{"formula": "AlMe2(OiPr) adsorbed on GaN(0001), with NH2 on three in four of the top Ga atoms and NH3 on the rest", "case": "non-dissociative adsorption, θ = 0.95 nm⁻²", "xc": "r2SCAN+rVV10", "remark": "the slab has an unscreened polarization field", "deformation energy of the surface [eV]": 0.71, "deformation energy of the adsorbate [eV]": 0.86, "interaction energy of the deformed adsorbate and surface [eV]": -3.10, "nonlocal dispersion term of the adsorption energy [eV]": -0.51}